Simulation summary

Within RPBE, Mo Σ7 (321)[1̄11] symmetric tilt GB (bcc) containing Sb (one solute atom per 0.93 nm²) (remark: the same calculation in r2SCAN missed its lab check) is found to have an energy change on moving the solute from a substitutional site in bulk Mo to the most stable segregation site of -0.99 eV.